Computed values

## Pb4S2Se3Sn2Te in Amm2, #38
r2SCAN results
hole effective mass m_h* harmonically averaged over directions: 0.361 m0

## HfSn2S3Se3 in R3
HSEsol results
remark: doubtful
hole effective mass m_h* harmonically averaged over directions: 0.391 m0

## In2Po5 in C2/m, #12, two-dimensional structure, 2 layers
r²SCAN+D4 results
hole effective mass m_h* harmonically averaged over directions: 0.414 m0

## HgI2Mg in R-3m, #166
r2SCAN results
hole effective mass m_h* harmonically averaged over directions: 1.402 m0